compound; symmetry; case; method; electron work function [eV]
UNi8; I4/mmm; (110) surface, no spin; DFT-r2SCAN; 4.8